B3LYP predicts that O3SrTi in Amm2, No. 38 (uniaxial strain ∥ [001]: -1.5%) has a calculated bandgap energy of 3.78 eV. When unstrained O3SrTi (cubic perovskite) is measured, the band gap is 3.3 eV (stated as direct at zone centre). PBE+U gives F5FeNa2Rb in P4/mbm, No. 127 an average volume per atom of 15.8 Å3/atom.